Within PBE, Gd₃ScS₆ in P2₁/m is found to have a net magnetization of 0.0 Bohr magnetons per atom.
Within r2SCAN, CeAl3C3 in P63/mmc is found to have a net magnetization of 0.1 Bohr magnetons per atom.
KBiTiS₄ in Pmma was studied in r2SCAN+rVV10, where its net magnetization equals 0.0 Bohr magnetons per atom.
Within r2SCAN, LuCo₂P₂ in I4/mmm is found to have a net magnetization of 0.0 Bohr magnetons per atom.
Cu₄B₁₂S₇ in I4₁ was studied in r2SCANh, where its net magnetization equals 0.0 Bohr magnetons per atom.
Mn4NiSb5 in P-6m2 was studied in r2SCAN, where its net magnetization equals 1.5 Bohr magnetons per atom.
Within r2SCAN, SrMgIn₃ in I4̄m2 is found to have a net magnetization of 0.0 Bohr magnetons per atom.
Within HSE06+D3, bismuth sesquioxide in P31c is found to have a net magnetization of 0.0 Bohr magnetons per atom.
Hf₆CoSb₂ in P6̄2m was studied in r2SCAN, where its net magnetization equals 0.0 Bohr magnetons per atom.
NaLaZnWO₆ in C2/m was studied in r2SCAN, where its net magnetization equals 0.0 Bohr magnetons per atom.
zinc thioindate in Imma was studied in r2SCAN+rVV10, where its net magnetization equals 0.0 Bohr magnetons per atom.
WAs2 in C2/m was studied in r2SCAN, where its net magnetization equals 0.0 Bohr magnetons per atom.